DFT results

ordered PdNiGe₀.₅Si₁.₅ (Pm, no. 6) by MACE-MPA-0 (machine-learned potential) => cell volume per atom 13.7 Å3/atom